[vdW-DF3-opt2] (100)-oriented HfSn2GeO8 surface in Cmmm, 9.9 Å slab: electron affinity (EA) = 6.0 eV
[r2SCAN] Pb4SnS3Se2 in Imm2, Bi substituting for Pb (site 4 of 4), 1 in 12: lattice parameter a = 4.276 Å, b = 6.042 Å, c-axis lattice parameter = 21.21 Å, average nearest-neighbor distance at the 6-coordinate dopant site = 2.948 Å, volume change per atom = -0.010 %
[r2SCAN] (110)-oriented ordered TlBr0.8I0.2 surface in I4/mmm, 13.3 Å slab: electron affinity (EA) = 2.6 eV
[HSE06] (010)-oriented Sc2Ga3AlN6 surface in Cmmm, 12.8 Å slab: mean nearest-neighbor separation = 2.062 Å, z_max − z_min of the slab's atomic positions = 10.65 Å, smallest interatomic separation = 1.991 Å
[HSE06] CdTe (cadmium telluride) in Pbca, (010) surface, 4.6 Å slab: theoretical band-gap energy = 3.0 eV; vs expt.: bulk CdTe (zinc blende, F-43m): band gap 1.5 eV
[SevenNet-0 (machine-learned potential)] (100)-oriented YPd2Si2 surface in I4/mmm, 8.2 Å slab: surface formation energy = 1.2 J/m²
[HSE06] rhombohedral lithium niobate in R3c, substitutional Pd impurity at the Nb site, on 1 of 8 sublattice sites (remark: doubtful: it includes the strain energy of another functional's geometry): energy of substitution = 11.5 eV
[PBEsol] ordered MgTe0.5S0.5 in Cmmm: isotropic shear modulus μ (Hill approximation) = 9.00 GPa, aggregate Young's modulus Y (VRH) = 25.14 GPa, Poisson's ratio (Voigt–Reuss–Hill average) = 0.396, longitudinal sound velocity v_l (polycrystalline) = 4.168 km/s
[PBEsol] (10-11)-oriented Co5Ge3 surface in P63/mcm, 5.6 Å slab: work function = 4.6 eV
[PBEsol] Sr2CaLaNi8 in R3m: V/N = 16 Å3/atom
[r2SCAN] Mg2Fe3P in R-3m, substitutional In impurity at the Mg site, In doping level: 25% (remark: not the ground state): DOS near E_F (about ±0.4 eV) = 0.604 states/eV per atom, spin polarization ratio near the Fermi energy = -32.64 %, total spin magnetic moment of the cell = 11.45 Bohr magnetons, largest local magnetic moment (spin contribution) = 2.097 Bohr magnetons
[r2SCAN] ScPd6Sn2 in P-62m, neutral interstitial O atom, periodic cell with 27 atoms: maximum atomic displacement in the host lattice = 0.328 Å
[HSE06] NiCu2Al4 in I4/mmm, neutral antisite Ni on the Al sublattice, periodic cell with 28 atoms: DOS near E_F (about ±0.4 eV) = 0.249 states/eV per atom
[PET-OMat-S (machine-learned potential)] (010)-oriented Zr2PtGe surface in P21/m, 3.9 Å slab: surface formation energy = 1.7 J/m²
[r2SCAN] (11-20)-oriented Ca4N2BrI surface in R-3m, 9.3 Å slab: surface formation energy = 0.8 J/m²
[LDA] RuRh3 in P63/mmc, (0001) surface, 8.6 Å film (remark: doubtful: it includes the strain energy of another functional's geometry): surface formation energy = 2.7 J/m²
[r2SCAN+rVV10] Hf2CrSi2 in P4/mbm, substitutional Ti impurity at the Cr site, on 1 of 6 sublattice sites: DOS near E_F (about ±0.4 eV) = 0.455 states/eV per atom
[evGW0@r2SCAN] Sr4NiPd3Se8 in C2/m: theoretical band-gap energy = 0.7 eV
[LDA] SiBiSe3 in R-3, substitutional Al impurity at the Si site, on 1 of 6 sublattice sites (remark: doubtful: it includes the strain energy of another functional's geometry): energy of substitution = -0.1 eV
[HSE06] Ni3Pt in P63/mmc: V/N = 13 Å3/atom
[SevenNet-0 (machine-learned potential)] LuScTaNbO8 in P2: heat of formation = -3.2 eV atom⁻¹
[HSE06] MoRu2, thin (0001)-oriented layer, approximately 13 Å thick, with Fe on the outermost Ru sites: DOS near E_F (about ±0.2 eV) = 0.591 states/eV per atom, spin polarization ratio near the Fermi energy = -14.24 %, largest local magnetic moment (spin contribution) = 3.300 Bohr magnetons
[PBEsol] BaCuCrAs2 in I-4m2, (100) surface, 4.1 Å film: theoretical band-gap energy = 0.0 eV
[HSE06] Ti2Ir2Sn in P4/mbm, neutral Ti vacancy, 30-atom cell: DOS near E_F (about ±0.4 eV) = 0.408 states/eV per atom
[PBEsol] Mg12AuIn3 in P4/mmm, neutral interstitial Ar atom, 32-atom host supercell, chemical potentials taken from the elemental phases: formation enthalpy = 4.7 eV
[r2SCAN+D3(BJ)-ATM] LaTaN2O in P21/m: heat of formation = -2.2 eV atom⁻¹
[rVV10] NiV2Se6 in C2/m, S substituting for Se (site 2 of 3), 1 in 18: energy of substitution = -0.5 eV
[r2SCAN] TiMo3Te8 in Pmm2: DOS near E_F (about ±0.4 eV) = 0.428 states/eV per atom
[r2SCAN] UWC2 in Pnma, (001) surface, 5.5 Å film: surface formation energy = 3.2 J/m²
[PBEsol] ZrPd3Ge2 in Pmc21, substitutional Al impurity at the Ge site (next to 8 Pd and 1 Zr), on 1 of 8 sublattice sites: DOS near E_F (about ±0.4 eV) = 0.568 states/eV per atom
[r2SCAN+SOC] Ta5Ru in P4/mmm, (110) surface, 9.1 Å film: DOS near E_F (about ±0.2 eV) = 1.032 states/eV per atom
[r2SCAN] chalcopyrite silver aluminum telluride, substitutional Cr impurity at the Ag site, on 1 of 8 sublattice sites: total spin magnetic moment of the cell = 5 Bohr magnetons, largest local magnetic moment (spin contribution) = 4.238 Bohr magnetons